Computed values

1. Sr2Pt4CuGe3 [P-4m2]: r2SCAN meta-GGA electrons per atom (filled shells, Ge 4p) 3.0, band centre from the Fermi level (filled shells, Ge 4p) -3.76 eV
2. Mn(AsF6)2 [I-42d]: r²SCAN+U electrons per atom (filled shells, Mn 3d) 5.1, band centre from the valence band top (filled shells, Mn 3d) -1.02 eV, electrons per atom (filled shells, As 4s) 0.6, band centre from the valence band top (filled shells, As 4s) -9.87 eV, electrons per atom (filled shells, As 4p) 0.9, band centre from the valence band top (filled shells, As 4p) -6.09 eV
3. AgSbTe [C2/m]: r²SCAN+rVV10 electrons per atom (filled shells, Ag 4d) 9.9, band centre from the Fermi level (filled shells, Ag 4d) -4.51 eV, electrons per atom (filled shells, Sb 5s) 1.8, band centre from the Fermi level (filled shells, Sb 5s) -9.17 eV, electrons per atom (filled shells, Sb 5p) 3.1, band centre from the Fermi level (filled shells, Sb 5p) -3.20 eV
4. ordered Hf4.5Ti0.5In [P4/mmm]: r2SCAN meta-GGA electrons per atom (filled shells, Hf 5d) 3.1, band centre from the Fermi level (filled shells, Hf 5d) -1.56 eV, electrons per atom (filled shells, Ti 3d) 2.7, band centre from the Fermi level (filled shells, Ti 3d) -1.21 eV, electrons per atom (filled shells, In 5s) 1.1, band centre from the Fermi level (filled shells, In 5s) -6.53 eV
5. La5InS8 [I-4]: r2SCAN meta-GGA electrons per atom (filled shells, La 5d) 1.7, electrons per atom (filled shells, La 4f) 0.2, band centre from the valence band top (filled shells, La 4f) -2.41 eV, electrons per atom (filled shells, In 5s) 1.8, band centre from the valence band top (filled shells, In 5s) -2.72 eV, electrons per atom (filled shells, In 5p) 1.0
6. Zr3As2P [P-3m1]: r2SCAN meta-GGA electrons per atom (filled shells, Zr 4d) 3.1, band centre from the Fermi level (filled shells, Zr 4d) -3.43 eV, electrons per atom (filled shells, As 4s) 1.5, band centre from the Fermi level (filled shells, As 4s) -11.96 eV, electrons per atom (filled shells, As 4p) 3.8, band centre from the Fermi level (filled shells, As 4p) -3.99 eV
7. BiRh(SeO3)3 [P2_12_12_1]: r2SCAN meta-GGA electrons per atom (filled shells, Se 4p) 2.1, band centre from the valence band top (filled shells, Se 4p) -5.83 eV, electrons per atom (filled shells, O 2p) 4.7, band centre from the valence band top (filled shells, O 2p) -3.90 eV
8. U2Co3BeSi4 [P-4m2]: r2SCAN meta-GGA electrons per atom (filled shells, U 6d) 3.1, band centre from the Fermi level (filled shells, U 6d) -3.35 eV, electrons per atom (filled shells, U 5f) 2.8, band centre from the Fermi level (filled shells, U 5f) -0.86 eV, electrons per atom (filled shells, Co 3d) 7.9, band centre from the Fermi level (filled shells, Co 3d) -1.98 eV
9. intermetallic Ba3Pt3Ga8 [Immm]: r2SCAN meta-GGA electrons per atom (filled shells, Ba 5p) 5.9, band centre from the Fermi level (filled shells, Ba 5p) -13.62 eV, electrons per atom (filled shells, Pt 5d) 9.1, band centre from the Fermi level (filled shells, Pt 5d) -3.30 eV, electrons per atom (filled shells, Ga 4s) 1.2, band centre from the Fermi level (filled shells, Ga 4s) -6.33 eV
10. cubic NiP2 [Pa-3]: r2SCAN meta-GGA electrons per atom (filled shells, Ni 3d) 8.7, band centre from the Fermi level (filled shells, Ni 3d) -3.18 eV, electrons per atom (filled shells, P 3p) 3.5, band centre from the Fermi level (filled shells, P 3p) -4.13 eV
11. MnPaP2N6 [C2/c]: r2SCAN meta-GGA electrons per atom (filled shells, Mn 3d) 5.1, band centre from the valence band top (filled shells, Mn 3d) -3.46 eV, electrons per atom (filled shells, Pa 6d) 1.8, band centre from the valence band top (filled shells, Pa 6d) -4.99 eV, electrons per atom (filled shells, Pa 5f) 1.6, band centre from the valence band top (filled shells, Pa 5f) -2.83 eV
12. YbSc3(BO3)4 [P-1]: r2SCAN meta-GGA electrons per atom (filled shells, Yb 5d) 1.1, band centre from the valence band top (filled shells, Yb 5d) -3.57 eV, electrons per atom (filled shells, Yb 4f) 13, band centre from the valence band top (filled shells, Yb 4f) -1.28 eV, electrons per atom (filled shells, Sc 3d) 1.1, band centre from the valence band top (filled shells, Sc 3d) -3.27 eV
13. intermetallic Ba2Au7In [P-4m2]: r2SCAN meta-GGA electrons per atom (filled shells, Ba 5p) 6.0, band centre from the Fermi level (filled shells, Ba 5p) -13.71 eV, electrons per atom (filled shells, Au 5d) 9.8, band centre from the Fermi level (filled shells, Au 5d) -4.28 eV, electrons per atom (filled shells, In 5s) 1.6, band centre from the Fermi level (filled shells, In 5s) -5.25 eV
14. strontium nitride (SrN2) [C2/c]: r2SCAN meta-GGA electrons per atom (filled shells, N 2p) 3.7, band centre from the Fermi level (filled shells, N 2p) -5.77 eV
15. strontium tin germanide (Sr6Sn2Ge) [P-62m]: r2SCAN meta-GGA electrons per atom (filled shells, Sn 5s) 1.7, band centre from the Fermi level (filled shells, Sn 5s) -6.78 eV, electrons per atom (filled shells, Sn 5p) 4.4, band centre from the Fermi level (filled shells, Sn 5p) -1.31 eV, electrons per atom (filled shells, Ge 4s) 1.7, band centre from the Fermi level (filled shells, Ge 4s) -7.92 eV
16. InTaF6 [R-3m]: r2SCAN meta-GGA electrons per atom (filled shells, In 5s) 1.9, band centre from the valence band top (filled shells, In 5s) -0.58 eV, electrons per atom (filled shells, In 5p) 0.3, band centre from the valence band top (filled shells, In 5p) -4.70 eV, electrons per atom (filled shells, Ta 5d) 2.0, band centre from the valence band top (filled shells, Ta 5d) -5.63 eV
17. lithium tantalum oxide (Li3TaO4) [I4/mmm]: r2SCAN meta-GGA electrons per atom (filled shells, Ta 5d) 2.4, band centre from the valence band top (filled shells, Ta 5d) -3.97 eV, electrons per atom (filled shells, O 2p) 5.1, band centre from the valence band top (filled shells, O 2p) -2.37 eV
18. Na5PbO4 [Pmmn]: r2SCAN meta-GGA electrons per atom (filled shells, Pb 6s) 1.3, band centre from the valence band top (filled shells, Pb 6s) -7.49 eV, electrons per atom (filled shells, Pb 6p) 1.2, band centre from the valence band top (filled shells, Pb 6p) -3.74 eV, electrons per atom (filled shells, O 2p) 5.2, band centre from the valence band top (filled shells, O 2p) -2.70 eV
19. CaAlO(BO3) [Ccc2]: r2SCAN meta-GGA electrons per atom (filled shells, Al 3p) 0.7, band centre from the valence band top (filled shells, Al 3p) -3.11 eV, electrons per atom (filled shells, B 2p) 1.0, band centre from the valence band top (filled shells, B 2p) -3.76 eV, electrons per atom (filled shells, O 2p) 5.1, band centre from the valence band top (filled shells, O 2p) -2.03 eV
20. YRu3Si2 [P6/mmm]: r2SCAN meta-GGA electrons per atom (filled shells, Y 4d) 1.9, band centre from the Fermi level (filled shells, Y 4d) -2.27 eV, electrons per atom (filled shells, Ru 4d) 7.5, band centre from the Fermi level (filled shells, Ru 4d) -2.50 eV, electrons per atom (filled shells, Si 3p) 2.6, band centre from the Fermi level (filled shells, Si 3p) -4.00 eV
21. thallium calcium rhodium fluoride (TlCaRhF6) [Imma]: r2SCAN meta-GGA electrons per atom (filled shells, Tl 6s) 1.9, band centre from the valence band top (filled shells, Tl 6s) -3.94 eV, electrons per atom (filled shells, Tl 6p) 0.3, band centre from the valence band top (filled shells, Tl 6p) -4.01 eV, electrons per atom (filled shells, Rh 4d) 7.0, band centre from the valence band top (filled shells, Rh 4d) -2.03 eV
22. sodium gallium hafnium bromide (NaGaHfBr6) [P-31c]: r²SCAN+rVV10 electrons per atom (filled shells, Ga 4s) 1.9, band centre from the valence band top (filled shells, Ga 4s) -3.13 eV, electrons per atom (filled shells, Ga 4p) 0.9, electrons per atom (filled shells, Hf 5d) 2.5, electrons per atom (filled shells, Br 4p) 5.4, band centre from the valence band top (filled shells, Br 4p) -2.52 eV
23. sodium barium phosphide (NaBaP) [P-62m]: r²SCAN+rVV10 electrons per atom (filled shells, Ba 5p) 6.0, band centre from the valence band top (filled shells, Ba 5p) -13.15 eV, electrons per atom (filled shells, P 3p) 4.9, band centre from the valence band top (filled shells, P 3p) -1.06 eV
24. Sc2CoIn [P4/mmm]: r2SCAN meta-GGA electrons per atom (filled shells, In 5p) 2.6, band centre from the Fermi level (filled shells, In 5p) -2.55 eV
25. lanthanum chromium neptunium sulfide (La2CrNpS6) [P2_1/c]: r2SCAN meta-GGA electrons per atom (filled shells, Np 5f) 4.2, band centre from the valence band top (filled shells, Np 5f) -0.55 eV, electrons per atom (filled shells, S 3p) 4.6, band centre from the valence band top (filled shells, S 3p) -3.27 eV
26. strontium palladium bismuth arsenide (SrPd4BiAs2) [P4/mmm]: r2SCAN meta-GGA electrons per atom (filled shells, Pd 4d) 9.4, band centre from the Fermi level (filled shells, Pd 4d) -3.08 eV, electrons per atom (filled shells, Bi 6s) 1.7, band centre from the Fermi level (filled shells, Bi 6s) -11.52 eV, electrons per atom (filled shells, Bi 6p) 3.3, band centre from the Fermi level (filled shells, Bi 6p) -3.76 eV
27. C17H16N2O4S [P-1]: r²SCAN+rVV10 electrons per atom (filled shells, C 2p) 2.6, band centre from the valence band top (filled shells, C 2p) -5.43 eV, electrons per atom (filled shells, H 1s) 0.6, band centre from the valence band top (filled shells, H 1s) -5.80 eV, electrons per atom (filled shells, O 2p) 4.5, band centre from the valence band top (filled shells, O 2p) -4.67 eV
28. potassium gadolinium chloride (KGdCl4) [P-1]: r²SCAN+rVV10 electrons per atom (filled shells, K 3p) 6.0, band centre from the valence band top (filled shells, K 3p) -11.07 eV, electrons per atom (filled shells, Gd 5d) 1.6, electrons per atom (filled shells, Gd 4f) 7.1, band centre from the valence band top (filled shells, Gd 4f) -3.20 eV, electrons per atom (filled shells, Cl 3p) 5.5
29. Ce6B2C3Br3 [P2/m]: r2SCAN meta-GGA electrons per atom (filled shells, C 2p) 3.1, band centre from the Fermi level (filled shells, C 2p) -2.68 eV, electrons per atom (filled shells, Br 4p) 5.3, band centre from the Fermi level (filled shells, Br 4p) -5.74 eV
30. zirconium tin oxide (ZrSn2O6) [P-31m]: r2SCAN meta-GGA electrons per atom (filled shells, O 2p) 5.0, band centre from the valence band top (filled shells, O 2p) -2.08 eV
31. ordered Cs0.75K0.25Br [Cmmm]: r²SCAN+rVV10 electrons per atom (filled shells, Cs 5p) 6.0, band centre from the valence band top (filled shells, Cs 5p) -6.26 eV, electrons per atom (filled shells, K 3p) 6.0, band centre from the valence band top (filled shells, K 3p) -11.67 eV, electrons per atom (filled shells, Br 4p) 5.8, band centre from the valence band top (filled shells, Br 4p) -0.36 eV
32. Ca3Zn4 [Cmcm]: r2SCAN meta-GGA electrons per atom (filled shells, Zn 3d) 10, band centre from the Fermi level (filled shells, Zn 3d) -7.32 eV